First-principles data

Within DFT-r2SCAN, Sc2Hf3N4 [P-3m1] is found to have a ρ(300 K) of 55.0 μΩ·cm.
TaMoCN [Pmn21] (on the lattice of TaNbCN) was studied in DFT-r2SCAN, where its ρ(300 K) equals 59.0 μΩ·cm.
Within DFT-PBEsol, TaMo5 [P4/mmm] is found to have a ρ(300 K) of 5.3 μΩ·cm.
Al3Ti2 [Fdd2, orthorhombic] was studied in DFT-PBEsol, where its ρ(300 K) equals 32.2 μΩ·cm.
Within DFT-r2SCAN, CNTaZr [Pmm2, orthorhombic] (same cell size and shape as HfZrCN) is found to have a ρ(300 K) of 35.1 μΩ·cm.
Within DFT-r2SCAN, Pt3Rh [P4/mmm, tetragonal] is found to have a ρ(300 K) of 12.4 μΩ·cm.
Within DFT-PBEsol, Rh2TiZn [Fm-3m, cubic] is found to have a ρ(300 K) of 13.2 μΩ·cm.
ordered WSi0.5Ge1.5 [Amm2, orthorhombic] was studied in DFT-PBEsol, where its ρ(300 K) equals 28.8 μΩ·cm.